DFT results

WRu2Zn (space group P4/mmm, tetragonal) | hybrid DFT (HSE06) | average DOS within approximately ±0.2 eV of the Fermi level: 0.376 states/eV per atom | average band velocity magnitude at EF: 4.082 10⁵ m/s | Voigt–Reuss–Hill shear modulus: 110.6 GPa | aggregate Young's modulus Y (VRH): 288.4 GPa | c11: 375.9 GPa | c12: 236.0 GPa
Mn6ZnSn (space group P-6m2, hexagonal), on the lattice of Mn6ZnGe | hybrid DFT (HSE06) | average DOS within approximately ±0.2 eV of the Fermi level: 0.447 states/eV per atom | spin polarization ratio near the Fermi energy: -58.55 % | max. atomic spin moment ms: 3.362 μ_B
Hf4AuHgC2 (space group P-6m2, hexagonal) | TM | average DOS within approximately ±0.2 eV of the Fermi level: 0.505 states/eV per atom
Zr2Al3 (space group Fdd2, orthorhombic), -2% biaxial strain in the (001) plane | DFT (r2SCAN) | average DOS within approximately ±0.2 eV of the Fermi level: 0.501 states/eV per atom | strain energy: 11.89 meV atom⁻¹ | mean biaxial stress (tension positive): -5.305 GPa
YPd2Al (space group P63/mmc, hexagonal), +1% biaxial strain in the (0001) plane | DFT (r2SCAN) | average DOS within approximately ±0.2 eV of the Fermi level: 0.545 states/eV per atom | strain energy: 2.086 meV atom⁻¹ | mean biaxial stress (tension positive): 1.876 GPa
SmSb2O4Cl (space group P4/mmm, tetragonal) | SOGGA | average DOS within approximately ±0.2 eV of the Fermi level: 0.749 states/eV per atom | spin polarization ratio near the Fermi energy: 99.86 % | max. atomic spin moment ms: 4.979 μ_B
Ni5GaP (space group P4/mmm, tetragonal), +1.6% biaxial strain in the (100) plane, other dimensions held | hybrid DFT (HSE06) | average DOS within approximately ±0.2 eV of the Fermi level: 0.103 states/eV per atom | strain energy: 7.796 meV atom⁻¹ | mean biaxial stress (tension positive): 6.598 GPa
NiFe2Se4 (space group C2/m) | r²SCAN-L (remark: doubtful) | average DOS within approximately ±0.2 eV of the Fermi level: 0.507 states/eV per atom | spin polarization ratio near the Fermi energy: 23.36 % | max. atomic spin moment ms: 2.538 μ_B
TiNi5Cu2 (space group I4/mmm, tetragonal), +0.8% biaxial strain in the (001) plane | DFT (r2SCAN) (remark: doubtful: the average over energy may be far from the value at the Fermi level itself, and can even change the other way) | average DOS within approximately ±0.2 eV of the Fermi level: 0.672 states/eV per atom
Fe4Pt3Ni (space group I4/mmm, tetragonal) | DFT (r2SCAN) | average DOS within approximately ±0.2 eV of the Fermi level: 0.574 states/eV per atom | spin polarization ratio near the Fermi energy: -53.10 % | max. atomic spin moment ms: 3.099 μ_B
Ge2Te (space group Cmcm, orthorhombic) | mBEEF | average DOS within approximately ±0.2 eV of the Fermi level: 0.101 states/eV per atom
W2CoNi2Si4 (space group P3m1, trigonal) | DFT (r2SCAN) | average DOS within approximately ±0.2 eV of the Fermi level: 0.289 states/eV per atom
Ti6RuBi (space group Pm-3), at 6 GPa | DFT-PBEsol (remark: doubtful: the average over energy may be far from the value at the Fermi level itself, and can even change the other way) | average DOS within approximately ±0.2 eV of the Fermi level: 1.343 states/eV per atom
TiMo2S6 (space group Cm, monoclinic), -1% biaxial strain in the (100) plane | DFT (LDA) | average DOS within approximately ±0.2 eV of the Fermi level: 0.365 states/eV per atom
Nb4Ga3 (space group P6/mmm, hexagonal) | DFT (LDA) | average DOS within approximately ±0.2 eV of the Fermi level: 0.846 states/eV per atom
La2Ni4AlSi3 (space group P-4m2, tetragonal) | r²SCAN-L | average DOS within approximately ±0.2 eV of the Fermi level: 0.707 states/eV per atom